Compound & Symmetry & System & Theory & Electronic DOS in a window of about ±0.4 eV centered on the Fermi energy [states/eV per atom] \\
\hline
Ta$_{3}$V$_{3}$Rh$_{2}$ & R32, no. 155 & neutral antisite tantalum on the rhodium sublattice, 32-atom simulation cell & HISS & 0.510 \\
Sr$_{2}$AgZn & P4/mmm, no. 123 & neutral vacant silver site, 32-atom simulation cell & r²SCAN+SOC & 0.725 \\
BePbSb$_{2}$ & I$\bar{4}$2d, no. 122 & - & LDA & 0.183 \\
Y4Zn3Al & R-3m & Mg substituting for Zn (site 2 of 2), 16.7% Mg & TM & 0.762 \\
Co3Sn7 & Im-3m & neutral Co vacancy, 40-atom cell & LDA & 0.527 \\
RuCoNi6Si8 & Pm & Al substituting for Si (site 7 of 8), 1 in 16 & HSE12s & 0.163 \\
L12 TiPt$_{3}$ & Pm$\bar{3}$m, no. 221 & rhenium on the platinum site, 1/24 substitution & vdW-DF3-opt1 & 0.511 \\
Ni$_{10}$Sn$_{3}$ & P6$_{3}$/m, no. 176 & antimony on the tin site, 1/6 substitution & r2SCAN & 1.089 \\
Ti$_{2}$Rh & I4/mmm, no. 139 & - & LDA & 0.609 \\
Ti$_{3}$PtC$_{2}$ & P6$_{3}$/mmc, no. 194 & neutral vacant carbon site, 48-atom simulation cell & HSE06 & 0.414 \\
Ta$_{7}$Ir & Pm$\bar{3}$, no. 200 & neutral vacant iridium site, 32-atom simulation cell & HSE06 & 0.703 \\
IrAl3 & P63/mmc & In substituting for Ir, 25% In & LDA & 0.221 \\
HfTa$_{3}$SiGe & C2, no. 5 & - & HSE06 & 0.411 \\
NbPt$_{3}$ & Pmmn, no. 59 & - & N12 & 0.604 \\
Hf$_{7}$C$_{3}$ & R$\bar{3}$m, no. 166 & neutral vacant hafnium site (site 2 of 4), 30-atom simulation cell & optB88-vdW & 0.681 \\
NbVGe2Sb2 & P4mm & - & PBEsol & 0.341 \\